At the PBE level, substitutional Ni on the Au site (NiAu) in cubic intermetallic AuLi3 (space group #225) (1 in 8) shows a substitution energy of 2.01 eV. According to PBE, substitutional Ge on the B site (GeB) in orthorhombic Al3BSb2As2 (space group #25) (1 in 4) (remark: doubtful) has a substitution energy of -1.51 eV. At the PBE level, Co substituting for Cu in LaCu2Si2 (space group I4/mmm) (1 in 10) shows a substitution energy of -0.10 eV. At the MACE-MPA-0 (machine-learned potential) level, substitutional Co on the Cr site (CoCr) in tetragonal chromium titanium nitride CrTiN2 (space group #123) (1 in 8) shows a substitution energy of 1.34 eV. According to PET-OMat-S (machine-learned potential), substitutional Sn on the In site (SnIn) in tetragonal InBP2 (space group #115) (1 in 8) has a substitution energy of 0.58 eV. According to LDA, substitutional W on the Mo site (WMo) (site 1 of 2) in hexagonal molybdenum mononitride (MoN) (space group #194) (1 in 16) has a substitution energy of 0.17 eV. According to PBE, substitutional I on the Te site (ITe) (site 2 of 3) in trigonal Cd5HgS3Te3 (space group #156) (1 in 9) (remark: doubtful: it includes the strain energy of another functional's geometry) has a substitution energy of -0.04 eV. At the LDA level, substitutional Pb on the Sn site (PbSn) in cubic intermetallic Li2AgSn (space group #225) (1 in 8) shows a substitution energy of 0.23 eV. According to PBEsol, Ga substituting for In in L12 Pt3In (space group Pm-3m) (1 in 8) has a substitution energy of -0.19 eV. At the r2SCAN+rVV10 level, substitutional Mg on the Ga site (MgGa) (next to 3 As and 1 P) in monoclinic In6Ga2PAs7 (space group #6) (1 in 4) shows a substitution energy of 0.21 eV. At the PBEsol level, substitutional Nb on the W site (NbW) in hexagonal tungsten molybdenum sulfide WMoS4 (space group #187) (1 in 4) (remark: doubtful: it includes the strain energy of another functional's geometry) shows a substitution energy of -0.57 eV. According to r2SCAN, substitutional Cl on the Te site (ClTe) in maslovite (PtBiTe) (1 in 8) has a substitution energy of 0.16 eV. According to MACE-MPA-0 (machine-learned potential), substitutional S on the N site (SN) (next to 2 In and 4 Sc) in tetragonal scandium indium nitride ScInN2 (space group #123) (1 in 16) has a substitution energy of 0.57 eV. At the PBEsol level, Ta substituting for W in WO3 (space group Pmmn) (under -1% of biaxial strain in the (100) plane, 1 in 8) shows a substitution energy of -0.42 eV. At the optB88-vdW level, substitutional I on the S site (IS) in trigonal HfSTe (space group #156) (1 in 9) (remark: doubtful: it includes the strain energy of another functional's geometry) shows a substitution energy of 1.19 eV. At the r2SCAN level, substitutional Cd on the Al site (CdAl) in rhombohedral intermetallic AlCu (space group #166) (1 in 16) (remark: doubtful: it includes the strain energy of another functional's geometry) shows a substitution energy of 0.91 eV.